DFT results

Within PBE, the neutral nitrogen self-interstitial (N<sub>i</sub>) in GeSi<sub>2</sub>N<sub>4</sub> (Imma) (calculated in a cell of 28 atoms) (remark: doubtful) is found to have a total magnetic moment per cell of 0.492 μ_B and a maximum spin magnetic moment on a single atom of 0.198 μ_B.